Calculated properties

ordered In0.5Al0.5F2 (Pnma, No. 62)
functional: HSE
computed band-gap energy: 2.97 eV

RbPbAt3 (R3c)
functional: r2SCAN+rVV10
computed band-gap energy: 1.86 eV

Cs3Sc(PO4)2 (P-3m1)
functional: HSE
computed band-gap energy: 6.08 eV

BaSr2Be4Si4B4O21 (Pmn21)
functional: HSE
computed band-gap energy: 7.97 eV

Lu2MoO6 (P321, No. 150)
functional: HSE
computed band-gap energy: 3.61 eV

CdAl4P4S (I-4, No. 82)
functional: DD-r2SCANH with spin-orbit coupling
computed band-gap energy: 2.89 eV

Ca9La6Mg4Ag20Au6Te15 (P4/mmm, No. 123)
functional: GGA-PBEsol
computed band-gap energy: 0.00 eV

BeGaAsTe (Pmn21, No. 31)
functional: DD-RSH-CAM with spin-orbit coupling
computed band-gap energy: 2.16 eV

Pb3Sb4O9 (R3, No. 146)
functional: HSE
computed band-gap energy: 3.04 eV

Os2IrB6 (Cmcm, No. 63)
functional: HSE
computed band-gap energy: 0.00 eV

Zr2TiO6 (P42/mnm, No. 136)
functional: HSE
computed band-gap energy: 4.24 eV

pyrochlore Y2Pt2O7
functional: HSE
computed band-gap energy: 3.19 eV

CsCu2Au3 (P6/mmm)
functional: r²SCAN
computed band-gap energy: 0.00 eV

BaGe2O5 (Pbam)
functional: HSE
computed band-gap energy: 2.96 eV

ScAlO3 (C2/m, No. 12)
functional: TASK
computed band-gap energy: 5.58 eV

CsGdS2 (P63/mmc)
functional: HSE
computed band-gap energy: 3.12 eV

MgIn2GeN4 (I-4)
functional: an optimally tuned hybrid with spin-orbit coupling
computed band-gap energy: 2.16 eV

CaYTa2O3N3 (R3, No. 146)
functional: HSE
computed band-gap energy: 3.14 eV

Ag2CdGeTe2Se2 (C2, No. 5)
functional: r2SCAN+rVV10
computed band-gap energy: 0.31 eV

ordered Zn6Ga0.5Al1.5Sb4Te5 (P21, No. 4)
functional: r2SCAN+rVV10
remark: without spin-orbit coupling
computed band-gap energy: 0.08 eV

CsLuGeO4 (Pna21)
functional: r2SCANh
computed band-gap energy: 5.08 eV

RbTi3Bi5 (P6/mmm, No. 191)
functional: r2SCAN+rVV10
computed band-gap energy: 0.00 eV

ScRhSe (F-43m, No. 216)
functional: HSE
computed band-gap energy: 0.00 eV

PaTa2B3O12 (P-1, No. 2)
functional: HSE
computed band-gap energy: 4.81 eV

GeWO4 (C2/m, No. 12)
functional: HSE
computed band-gap energy: 1.07 eV

Rb8AuIn11 (R-3c, No. 167)
functional: r2SCANh
computed band-gap energy: 1.11 eV

MgCrRhS4 (Imma, No. 74)
functional: HSE
computed band-gap energy: 2.08 eV

Zn2Sn3Te5 (R3m, No. 160)
functional: HSE
computed band-gap energy: 0.66 eV

ZnBeSe2 (I-42d, No. 122)
functional: HSE
computed band-gap energy: 3.60 eV

KO2 (Cmce, No. 64)
functional: HSE06+D3
computed band-gap energy: 2.39 eV

Cd2PCl (I-42d, No. 122)
functional: r2SCAN+rVV10
computed band-gap energy: 1.43 eV

Bi12WMo3Te2O36 (P1)
functional: HSE
computed band-gap energy: 2.88 eV